crystal, space group, case, method, result
C1 N1 Zr2, C2/m, -2.4% uniaxial strain along [010], LDA, "electronic density of states near the Fermi level (within about 0.4 eV) 0.283 states/eV per atom; uniaxial stress (+ tensile, − compressive) -10.33 GPa"
palladium diarsenide, Pa-3, -, GGA-PBEsol, electronic density of states near the Fermi level (within about 0.4 eV) 0.265 states/eV per atom